DFT results

## ordered AuTe0.5S0.5 (space group #8)
HSE06 results
calculated band gap: 0.36 eV

## CdSb2F8 (space group #15)
HSE06 results
calculated band gap: 5.15 eV